DFT results

SrFe2TiO6 (R32) | SevenNet-l3i5 (machine-learned potential) | lowest zone-center optical phonon frequency (negative if imaginary) -287.1 cm^-1
B12GeC2 (Cm), +2.4% uniaxial strain along [001] | rev-vdW-DF2 (remark: doubtful) | direction-averaged hole mass mh (harmonic mean) 0.685 m₀
Ge3Si3N8 (P-6), -0.75% biaxial strain in the (0001) plane | DFT (PBE) (remark: doubtful) | direction-averaged hole mass mh (harmonic mean) 1.482 m₀
silicon disulfide (Pa-3) | PBE+D3(BJ) | bulk modulus 112 GPa
aluminum indium antimonide AlIn3Sb4 (Cm) | r2SCAN meta-GGA | average distance from the Sb site to its 4 nearest neighbors 2.798 Å
Al8NiTiPt2Co4 (Imm2) | PET-MAD-S 1.6 (machine-learned potential) | mean atomic volume 12.9 Å³ per atom
HfSSe, sheet | DFT (PBE) | avg. NN distance rNN 2.593 Å | out-of-plane distance between the outermost atoms 3.271 Å | a-axis length 3.712 Å | b-axis lattice constant 19.26 Å | average distance from the Hf site to its 6 nearest neighbors 2.623 Å
rutile hafnium oxide | WC | calculated energy band gap 3.94 eV [observed: HfO2 (phase not stated): band gap = 5.5 eV]
ScInN2 (P4/mmm) | r2SCAN meta-GGA | average electron effective mass 0.12 m₀
C16 CuAl2, under 9 GPa pressure | DFT-LDA | density of states within about 0.2 eV of the Fermi energy 0.320 states/eV per atom
spinel cobalt orthogermanate | rigid-ion Morse (force field) | mean atomic volume 10.4 Å³ per atom
Zn4Te2SSe (Amm2), under 4 GPa pressure | Stillinger-Weber (force field) | mean atomic volume 23.8 Å³ per atom